According to transition-state theory on ωB97M-V//r²SCAN+rVV10, HfCl4 adsorbed on a full inhibitor layer of benzoic acid (bound by PhCOOH + NH2* → C7H5O2* + NH3; 4.3 per nm²), less one molecule per cell, on amorphous Si₃N₄ surface with 4.3 NH₂ nm⁻² and 4.3 NH nm⁻² (in-plane cell area 1.16 nm², pressure of the gas 10 Pa) (remark: not checked against measurements; one patch of a glass that a learned potential made; the slab has a lower form; with estimated vibrations) has a log10 of the equilibrium fractional coverage by the intact molecule, ignoring reactions (250 °C) of -6.4.
At the r2SCAN level, the fcc Rh(111)/Si (12.4 atoms/nm²)/fcc Rh(111) interface (written from bottom to top, close-packed rows parallel, upper lead a twin of the lower) (remark: an idealized interface; a lower structure may exist) shows a net Bader charge per area of the Si of 14.6 e/nm².
According to r²SCAN+rVV10, single Zr adatom on a free-standing pristine 1H-MoTe₂ monolayer (remark: not checked against measurements; the top is a crossing of two electronic states; a trap on the path costs more to leave; assumes that the spin changes freely) has a barrier to pass through the sheet from where it lands of 0.50 eV.
At the HISS level, interstitial H near the interface of Si₀.₇₅Ge₀.₂₅ on Si(001) with the Si₀.₇₅Ge₀.₂₅ coherently strained (1.3 Å deep in Si₀.₇₅Ge₀.₂₅ from interface 1, bonded to 2 Si in the +1 charge state and to 1 Si in the -1 state) (remark: one site in one model; its depth differs with its charge; the same calculation in HSE06 missed its lab check) shows an effective correlation energy U (charge 0) of -0.35 eV.
At the ωB97X-D3(BJ) level, gaseous MoF2(OH)⁺ (triplet, cation of: difluoro(hydroxo)molybdenum) shows a highest Hirshfeld spin population on one F atom of 0.11 and a Hirshfeld spin population on the hydroxo ligand of -0.01.
At the r2SCAN level, P at the (20-21)[1-210] symmetric tilt grain boundary in hcp Ru (substituting on the most compressed Ru site, one solute atom per 0.72 nm²) (remark: this method missed its lab check) shows a segregation energy from a substitutional site in bulk Ru (negative if bound) of -0.27 eV.
According to PBEsol ΔSCF on r²SCAN+rVV10 geometries, a surface Ta atom (bonded to 5 N, and to Cl of the adsorbate; 0.6 Å below the adsorbate-free surface's top heavy atom; one of 3 alike) beside reacted SiHCl3 (split into Cl2HSi (on Ta) and Cl (on Ta)) on clean, distorted cubic TaN(100) surface (θ = 0.65 nm⁻²) (remark: its lab check passed, but had no case like this; the thin slab distorts; the surface is metastable, as it has a lower form; the slab is probably too thin, so it may be 0.4 eV off; other products may be lower) has a core-level Ta 4f7/2 binding-energy shift (relative to the substrate's own line) of -0.05 eV.
According to transition-state theory on r²SCAN+rVV10, the reaction [C4H10O3P]H* + Ru(EtCp)2 → [C4H10O3P]Ru(EtCp)* + EtCpH (Ru(EtCp)2 = bis(ethylcyclopentadienyl)ruthenium) at a full inhibitor layer of butylphosphonic acid (bound by BuPO3H2 → PC4H10O3* + ½ H2; 5.4 per nm²) on clean W(110) surface (in-plane cell area 1.48 nm², pressure of the gas 10 Pa) (remark: not checked against measurements; from a constrained structure, not a true saddle; the final products' energy is unknown; with estimated vibrations) has a log10 of the net rate per site in s⁻¹, ignoring competing reactions (150 °C) of -78.2, a log10 of the net rate per site in s⁻¹, ignoring competing reactions (250 °C) of -63.6 and a log10 of the net rate per site in s⁻¹, ignoring competing reactions (350 °C) of -53.7.
At the HSE06 on r²SCAN geometries level, an O atom (bonded to 2 In and 1 Ga; to 2 In, 1 Ga and 1 Zn without the defect; 2.71 Å from the defect) at an O vacancy (charge 0; the missing O was bonded to 3 In and 1 Zn; nearest metals In at 1.4 Å, In at 2.0 Å, In at 2.7 Å, Zn at 2.7 Å and Ga at 3.1 Å) in amorphous InGaZnO4 (cooled at 3 K/ps) (remark: such values missed their lab check; a learned potential made the glass; it may ionize in a larger cell) shows a quadrupole coupling C_Q of ¹⁷O of 3.14 MHz.
At the optB88-vdW//rev-vdW-DF2 level, atomic H adsorbed on Al/Ni-terminated NiAl(110) precovered with 8.5 CH3 per nm² (supercell area of 0.94 nm²) (remark: the same calculation in rev-vdW-DF2 missed its lab check on clean surfaces) shows a formation energy (against H2(g)) of -0.17 eV and a change in adsorption energy from the clean surface (positive if weaker) of 0.08 eV.
At the r2SCAN level, hexagonal AlZnY (space group P6₃/mmc) (r2SCAN-optimized geometry) shows a product ρλ of resistivity and mean free path (constant mean free path, along a) of 14.4 ×10⁻¹⁶ Ω m², a product ρλ of resistivity and mean free path (constant mean free path, along c) of 18.4 ×10⁻¹⁶ Ω m² and a product ρλ of resistivity and mean free path (constant mean free path, from the conductivity's mean over directions) of 15.5 ×10⁻¹⁶ Ω m².
At the r²SCAN+rVV10 level, the reaction Si-O + NH3 → Si-NH2 + H-O of one molecule with one Si-O bond in Si₂N₂O glass (pre-reaction complex at one representative 1.61 Å Si–O bond, attacked Si coordinated by 1 O and 3 N, leaving O by 2 Si, Si–O–Si angle 163°) (remark: a learned potential made the glass; other bonds change too) shows a Bader charge of the attacked Si of 3.11 e, a Bader charge of the leaving O of -1.64 e, a Bader charge of the molecule's N of -1.39 e and a Bader charge of the transferred H of 0.44 e.